First-principles data

| Crystal | System | Method | Remark | Electric quadrupole coupling constant C_Q of the O-17 nucleus [MHz] |
|---|---|---|---|---|
| a-InGaZnO4 obtained at a quenching rate of 3 K ps⁻¹ | O atom (bonded to 2 Ga and 1 Zn at 1.87 to 1.92 Å), defect-free, melt-quenched sample 4 | HSE06 on r2SCAN geometries | such values missed their lab check; a learned potential made the glass | 5.74 |